DFT results

crystal & space group & method & result \\
\hline
CaGa2Ge2 & P-3m1 & r²SCAN & enthalpy of formation -0.4 eV atom⁻¹ \\
orthorhombic intermetallic MnAl$_3$ & #63 & r²SCAN & net spin moment 0.0 μB/atom \\